Simulation summary

A Ta-for-Sc substitution (TaSc) in In$_{3}$MgRhSc (space group Pmma, #51) (sublattice concentration 1/4) was studied in HSE06, where its density of states within about 0.4 eV of the Fermi energy equals 0.282 states/eV per atom. Within RS-DDH, a potassium-for-rubidium substitution in Rb2Pt3Se4 (space group Fmmm) (1 in 8) is found to have a calculated widest band gap in the vicinity of the Fermi level of 2.108 eV and a calculated HOMO-LUMO gap of 2.108 eV. Within HSE06, BaV2O6 (space group P21/c) is found to have a calculated band gap of 3.62 eV. Within TM, Ti6InSb2 (space group P-62m) is found to have a density of states within about 0.4 eV of the Fermi energy of 0.785 states/eV per atom. A neutral Pb-on-Te antisite defect (PbTe) (site 2 of 2) in ordered PbSe$_{0.25}$Te$_{0.75}$ (space group Cmmm, #65) (periodic cell with 32 atoms) was studied in PBEsol (remark: doubtful: the moment doesn't fit the electron count, so bands are partly filled on this k-mesh), where its calculated HOMO-LUMO gap equals 0.000 eV. The (10-11) surface of Ta7Ir6 (space group R-3m) (13.4 Å film) was studied in vdW-DF3-opt1, where its work function Φ equals 4.75 eV. Pb$_{4}$Se$_{4}$SnTe$_{4}$Zn$_{3}$ (space group C2/m, #12) was studied in PBEsol (remark: doubtful: the cell and its end members may not have kept one structure), where its formation energy referenced to the P2/m phases of PbSnSeTe and PbZnSeTe equals 22.78 meV per atom. A Tl-for-In substitution (TlIn) in HInO$_{2}$ (space group P2$_{1}$3, #198) (sublattice concentration 1/8) was studied in r²SCAN, where its energy of substitution equals 2.73 eV. An Ag-for-Ti substitution (AgTi) in C$_{5}$Hf$_{2}$Nb$_{2}$Ti (space group R3m, #160) (sublattice concentration 1/4) was studied in PBEsol, where its energy of substitution equals 7.48 eV. Within rev-vdW-DF2, Mo$_{2}$Se$_{3}$Te$_{3}$W (space group Cm, #8) is found to have a hole eff. mass (directional harmonic avg.) of 1.215 m_e. Within r2SCAN+SOC, a neutral Hf-on-Sc antisite defect (HfSc) in Ga$_{6}$HfSc (space group P4/mmm, #123) (32-atom cell, μ$_{i}$ = μ$_{i}$(pure element)) is found to have a defect formation energy of 0.63 eV. The (010) surface plane of Al$_{2}$Ca$_{3}$Si$_{2}$ (space group Immm, #71) (11.1 Å thick layer) was studied in LDA, where its work function Φ equals 3.35 eV. Within BEEF-vdW, a (110) film of Pt3Ag7 (about 9 Å thick ({111} on the underlying cubic axes), with Cu for the outermost Ag) is found to have a work function Φ of 5.11 eV. A P-for-O substitution (PO) (site 2 of 3) in clinopyroxene magnesium metagermanate (sublattice concentration 1/24) was studied in HSE06, where its unit cell dimension a equals 9.682 Å, its b lattice parameter equals 9.163 Å, its cell length c equals 5.216 Å, its mean separation between the doped site and its nearest neighbour (NN) equals 2.136 Å and its change in average atomic volume equals 3.947 %. A neutral native Ti interstitial (Ti$_\text{i}$) in AlCNbTi (space group P$\bar{3}$m1, #164) (periodic cell with 32 atoms) was studied in PBEsol, where its density of states within about 0.4 eV of the Fermi energy equals 0.450 states/eV per atom. Within r²SCAN, an Al-for-Sb substitution (AlSb) (site 2 of 2) in hexagonal GST-147 (sublattice concentration 1/16) (remark: doubtful: it includes the strain energy of another functional's geometry) is found to have an energy of substitution of -0.68 eV.